Methoxo(methyl)bis(methylcyclopentadienyl)hafnium adsorbed on a full inhibitor layer of (dimethylamino)trimethylsilane (bound by SiMe3(NMe2) + H* → SiC3H9* + C2H7N; 2.8 per nm²) on amorphous SiO2 surface bearing 4.1 OH groups per nm² (cell footprint 1.45 nm²) was studied in HSE06-D3(BJ)//r²SCAN+rVV10 (remark: not checked against measurements; one patch of a glass that a learned potential made; the slab has a lower form), where its molecular adsorption energy, E(surface + molecule) − E(surface) − E(molecule) equals -0.78 eV.
HfCl4 adsorbed on a-Si3N4 with 4.3 NH2/nm² and 4.3 NH/nm² (cell footprint 1.16 nm²) was studied in optB88-vdW//r²SCAN+rVV10 (remark: not checked against measurements; one patch of a glass that a learned potential made; the slab has a lower form), where its molecular adsorption energy, E(surface + molecule) − E(surface) − E(molecule) equals -2.03 eV.
Within HSE06-D3(BJ)//r²SCAN+rVV10, methoxo(methyl)bis(methylcyclopentadienyl)hafnium adsorbed on a full inhibitor layer of butylphosphonic acid (bound by BuPO3H2 + OH* → PC4H10O3* + H2O; 3.3 per nm²), less one molecule per cell, on amorphous HfO2 surface bearing 6.7 OH groups per nm² (cell footprint 1.19 nm²) (remark: not checked against measurements; one patch of a glass that a learned potential made) is found to have a molecular adsorption energy, E(surface + molecule) − E(surface) − E(molecule) of -1.28 eV.
Tetraisopropoxohafnium adsorbed on amorphous Ta2O5 surface bearing 4.7 OH groups per nm² (cell footprint 1.27 nm²) was studied in HSE06-D3(BJ)//r²SCAN+rVV10 (remark: not checked against measurements; one patch of a glass that a learned potential made; the adsorbed molecule has a nearly broken bond; the slab has a lower form), where its molecular adsorption energy, E(surface + molecule) − E(surface) − E(molecule) equals -2.86 eV.
Within optB88-vdW//r²SCAN+rVV10, pentakis(dimethylamido)tantalum adsorbed on a full inhibitor layer of butanethiol (bound by BuSH → C4H9S* + ½ H2; 5.7 per nm²), less one molecule per cell, on clean Ru(0001) (cell footprint 1.57 nm²) (remark: not checked against measurements) is found to have a molecular adsorption energy, E(surface + molecule) − E(surface) − E(molecule) of -0.97 eV.
Within HSE06-D3(BJ)//r²SCAN+rVV10, HfCl4 adsorbed on a full inhibitor layer of bis(dimethylamino)dimethylsilane (bound by SiMe2(NMe2)2 + H* → SiC4H12N* + C2H7N; 1.4 per nm²) on Cu2O(100) with 5.6 bridging OH per nm² (a model of copper's native oxide) (1.43 nm² cell) (remark: not checked against measurements) is found to have a molecular adsorption energy, E(surface + molecule) − E(surface) − E(molecule) of -1.69 eV.
Bis(cyclopentadienyl)dimethylhafnium adsorbed on a full inhibitor layer of butanethiol (bound by BuSH → C4H9* + S* + ½ H2; 2.7 per nm²) on bare W(110) (1.48 nm² cell) was studied in r²SCAN+rVV10 (remark: not checked against measurements), where its molecular adsorption energy, E(surface + molecule) − E(surface) − E(molecule) equals -0.78 eV.
Within r²SCAN+rVV10, tricarbonyl(trimethylenemethane)ruthenium adsorbed on a full inhibitor layer of bis(dimethylamino)dimethylsilane (bound by SiMe2(NMe2)2 + H* → SiC4H12N* + C2H7N; 2.0 per nm²), less one molecule per cell, on amorphous TiO2 with 4.1 OH per nm² (1.46 nm² cell) (remark: not checked against measurements; one patch of a glass that a learned potential made) is found to have a molecular adsorption energy, E(surface + molecule) − E(surface) − E(molecule) of -0.78 eV.
Within rev-vdW-DF2//r²SCAN+rVV10, RuO4 adsorbed on a full inhibitor layer of butylamine (bound by BuNH2 → C4H10N* + ½ H2; 6.1 per nm²) on clean Cu(111) (cell footprint 1.48 nm²) (remark: not checked against measurements; it binds more strongly between the inhibitors; the adsorbed precursor is ionized, so this holds only at about one per cell) is found to have a molecular adsorption energy, E(surface + molecule) − E(surface) − E(molecule) of -0.74 eV.
Mo(CO)6 adsorbed on a full inhibitor layer of 1,2,4-triazole (bound by triazole + OH* → C2H2N3* + H2O; 2.7 per nm²) on amorphous Al2O3 surface bearing 7.2 OH groups per nm² (cell footprint 1.11 nm²) was studied in r²SCAN+rVV10 (remark: not checked against measurements; one patch of a glass that a learned potential made; the slab has a lower form), where its molecular adsorption energy, E(surface + molecule) − E(surface) − E(molecule) equals -0.79 eV.
Within optB88-vdW//r²SCAN+rVV10, bis(tert-butylimido)bis(dimethylamido)molybdenum adsorbed on a full inhibitor layer of acetylacetone (enol) (bound by Hacac → C5H7O2* + ½ H2; 3.3 per nm²), less one molecule per cell, on bare Mo(110) (1.54 nm² cell) (remark: not checked against measurements) is found to have a molecular adsorption energy, E(surface + molecule) − E(surface) − E(molecule) of -1.14 eV.
Tetrakis(dimethylamido)hafnium adsorbed on a full inhibitor layer of butanethiol (bound by BuSH → C4H9S* + H*; 5.1 per nm²), less one molecule per cell, on bare C54-phase TiSi2(001) (cell footprint 1.57 nm²) was studied in r²SCAN+rVV10 (remark: not checked against measurements; includes a rearrangement of the surface; the slab has a lower form), where its molecular adsorption energy, E(surface + molecule) − E(surface) − E(molecule) equals -0.69 eV.
RuO4 adsorbed on (0001)-oriented 4H-SiC whose topmost Si atoms each carry one chemisorbed H (cell footprint 0.98 nm²) was studied in rev-vdW-DF2//r²SCAN+rVV10 (remark: not checked against measurements; on the hexagonally stacked one of this polytype's two terraces), where its molecular adsorption energy, E(surface + molecule) − E(surface) − E(molecule) equals -0.24 eV.
Tetrakis(dimethylamido)hafnium adsorbed on a full inhibitor layer of 3-hexyne (bound by hexyne → C6H9* + ½ H2; 3.0 per nm²), less one molecule per cell, on clean Pt(111) (cell footprint 1.67 nm²) was studied in optB88-vdW//r²SCAN+rVV10 (remark: not checked against measurements), where its molecular adsorption energy, E(surface + molecule) − E(surface) − E(molecule) equals -1.24 eV.
MoCl5 adsorbed on a full inhibitor layer of pivalic acid (bound by tBuCOOH → C5H9O2* + ½ H2; 3.9 per nm²), less one molecule per cell, on TiN (100), bare (cell footprint 1.78 nm²) was studied in rev-vdW-DF2//r²SCAN+rVV10 (remark: not checked against measurements; the adsorbed precursor is ionized, so this holds only at about one per cell), where its molecular adsorption energy, E(surface + molecule) − E(surface) − E(molecule) equals -1.30 eV.
Butanethiol adsorbed on GaN(0001), with OH on three in four of the top Ga atoms and H2O on the rest (1.05 nm² cell) was studied in optB88-vdW//r²SCAN+rVV10 (remark: not checked against measurements; the polar slab has an unscreened field; the slab has a lower form), where its molecular adsorption energy, E(surface + molecule) − E(surface) − E(molecule) equals -0.75 eV.